Crystal & Symmetry & Theory & Result \\
\hline
Zr3RbC2O2 & #194 & PBEsol & volume 13.9 Å3/atom \\
Cs2U2O7 & C2/m & PBEsol & mass per unit volume 6.61 g/cm3 \\